| Compound | Symmetry | System | Theory | Result |
|---|---|---|---|---|
| alpha-alumina | - | N_i, charge 0, spin 1/2, about C1 symmetry, nucleus: Al with 5 O at 1.83 to 2.08 Å and 1 N at 1.92 Å, 1.92 Å from the atom with the most spin | HSE06 | ²⁷Al CQ -9.29 MHz; asymmetry of the EFG tensor 0.55; Voronoi spin population of the atom -0.002 electrons; integrated s spin density inside the atomic PAW sphere -0.002 electrons; p-orbital spin population in the atom's PAW sphere -0.003 electrons |
| wurtzite aluminum nitride | P63mc | C_N-Va_N pair, charge +1, spin 1/2, about Cs symmetry, nucleus: Al with 3 N at 1.84 to 1.90 Å, 3.42 Å from the atom with the most spin | r2SCAN on HSE06 geometries | ²⁷Al CQ 20.2 MHz; Voronoi spin population of the atom 0.134 electrons |